DFT results

## amorphous In-Ga oxide (In:Ga = 1:1), O atom (bonded to 2 In and 2 Ga; 3.35 Å from the defect) at interstitial H (charge +1; as a hydroxyl; nearest metals In at 2.7 Å, In at 2.7 Å, In at 2.7 Å, Ga at 3.0 Å and In at 3.3 Å)
r2SCAN results
remark: such values missed their lab check; a learned potential made the glass
C_Q(¹⁷O): -1.15 MHz
electric field gradient asymmetry parameter: 0.34

## low-density amorphous structure of InGaZnO4 at 5.53 grams per cubic centimetre, O atom (bonded to 2 In, 1 Ga and 1 Zn; 3.39 Å from the defect) at an O vacancy holding one H (charge +1; as H on metal; the missing O was bonded to 2 In and 1 Ga; nearest metals In at 2.0 Å, In at 2.2 Å, Ga at 2.9 Å, Ga at 3.1 Å and Zn at 3.2 Å)
r2SCAN results
remark: such values missed their lab check; a learned potential made the glass
C_Q(¹⁷O): 3.00 MHz
electric field gradient asymmetry parameter: 0.57

## amorphous In-Ga-Zn oxide (In:Ga:Zn = 4:2:3), O atom (of a hydroxyl; neighbours In at 2.26 Å (which has 5 O), In at 2.27 Å (6 O), In at 2.31 Å (4 O); H at 0.997 Å; 1.0 Å from the defect) at an O vacancy holding two H (charge +2; as one H on metal and a hydroxyl; the missing O was bonded to 3 In; nearest metals In at 2.0 Å, In at 2.2 Å, In at 2.2 Å, Ga at 3.0 Å and Zn at 3.1 Å)
LAK on r²SCAN geometries results
remark: such values missed their lab check; a learned potential made the glass
C_Q(¹⁷O): -4.47 MHz
electric field gradient asymmetry parameter: 0.39

## amorphous In-Ga-Zn-O (In:Ga:Zn = 2:2:1), O atom (bonded to 3 In and 1 Zn at 2.02 to 2.35 Å), pristine, quenched model 6
LAK on r²SCAN geometries results
remark: such values missed their lab check; a learned potential made the glass
C_Q(¹⁷O): -1.82 MHz

## amorphous indium gallium oxide with an atomic In:Ga ratio of 3:1, O atom (bonded to 3 In and 1 Ga; 3.65 Å from the defect) at interstitial H (charge -1; as a hydroxyl; nearest metals In at 2.6 Å, Ga at 2.6 Å, In at 2.8 Å, In at 2.8 Å and In at 3.1 Å)
LAK on r²SCAN geometries results
remark: such values missed their lab check; a learned potential made the glass; it may ionize in a larger cell; metals trap two of the electrons, and in HSE06 such forms are almost never as stable as charge +1; includes a lasting rearrangement of the glass
C_Q(¹⁷O): 2.13 MHz

## amorphous In-Ga-Zn-O (In:Ga:Zn = 1:3:2), O atom (bonded to 1 In and 2 Ga; 2.78 Å from the defect) at an O vacancy holding one H (charge -1; as H on metal; the missing O was bonded to 1 In, 1 Ga and 2 Zn; nearest metals Ga at 1.5 Å, Zn at 1.9 Å, Zn at 2.6 Å, In at 2.7 Å and Ga at 3.6 Å)
HSE06 on r²SCAN geometries results
remark: such values missed their lab check; a learned potential made the glass; it may ionize in a larger cell; metals trap two of the electrons, and in HSE06 such forms are almost never as stable as charge +1
C_Q(¹⁷O): 5.75 MHz

## amorphous In-Ga-Zn-O (In:Ga:Zn = 2:1:1), O atom (bonded to 4 In; 3.69 Å from the defect) at an O vacancy (charge 0; the missing O was bonded to 4 In; nearest metals In at 1.9 Å, In at 2.2 Å, In at 2.6 Å, In at 2.7 Å and Zn at 3.2 Å)
HSE06 on r²SCAN geometries results
remark: such values missed their lab check; a learned potential made the glass
C_Q(¹⁷O): -1.46 MHz

## amorphous In-Ga-Zn oxide (In:Ga:Zn = 3:1:1), O atom (bonded to 2 In and 2 Zn; 2.70 Å from the defect) at an O vacancy (charge +2; the missing O was bonded to 2 In and 1 Zn; nearest metals In at 2.6 Å, In at 2.6 Å, Zn at 2.9 Å, Ga at 3.1 Å and In at 3.5 Å)
LAK on r²SCAN geometries results
remark: such values missed their lab check; a learned potential made the glass; includes a lasting rearrangement of the glass
C_Q(¹⁷O): 2.76 MHz